DFT results

intermetallic TiMo$_2$ (space group Fmmm, No. 69) was studied in vdW-DF2 (remark: without LO-TO splitting), where its maximum zone-center phonon frequency (no LO-TO splitting) equals 228 1/cm.

intermetallic TaRu$_3$ (space group P6$_3$/mmc, No. 194) was studied in DFT-LDA, where its density of states within about 0.2 eV of the Fermi energy equals 1.248 states/eV per atom.

NaIO3 (space group R3c) was studied in r²SCAN, where its maximum zone-centre vibrational frequency of the computational cell equals 791.6 1/cm.

Within r2SCAN+D3(BJ), delafossite copper gallium oxide (remark: doubtful: it includes the strain energy of another functional's geometry) is found to have an enthalpy of formation of -1.51 eV/atom.

Within r²SCAN, intermetallic Zr$_2$AgGa (space group Pmm2, No. 25) is found to have a density of states within about 0.2 eV of the Fermi energy of 0.612 states/eV per atom, an average v$_F$ of 3.205 10⁵ m/s, a direction-averaged Drude plasma frequency of 3.265 eV and a ρ × λ (directional average) of 18.65 10⁻¹⁶ Ω m².

Within r²SCAN, BaSO$_4$ (barium sulfate) (space group I4$_1$/amd, No. 141) is found to have a computed smallest valence-to-conduction band gap at the same k-point of 6.176 eV.

Ba2BiSbO6 (space group R-3) (+2% biaxial strain in the (0001) plane) was studied in GGA-PBEsol, where its lowest optical-branch frequency at the BZ center (negative for an imaginary mode) equals 66.61 1/cm, its mean electronic dielectric constant ε$_∞$ equals 5.587, its n$_∞$ (orientational average) equals 2.364 and its n$_e$ − n$_o$ equals -0.092.

barium thallium vanadium oxide (Ba$_2$TlVO$_6$) (space group I4/m, No. 87) (at the lattice parameters of Ba$_2$TlNbO$_6$) was studied in HSE (remark: doubtful), where its computed smallest valence-to-conduction band gap at the same k-point equals 2.110 eV.